First-principles data

Q: What does SevenNet-0 (machine-learned potential) give for Pd9CoSn2 [P4/mmm]?
A: The G$_{H}$ is 40.41 GPa, the isotropic Young's modulus in the Voigt–Reuss–Hill (VRH) scheme is 111.9 GPa, the C$_{11}$ is 203.3 GPa, the C$_{12}$ is 143.2 GPa, the C$_{13}$ is 146.1 GPa and the C$_{33}$ is 183.6 GPa.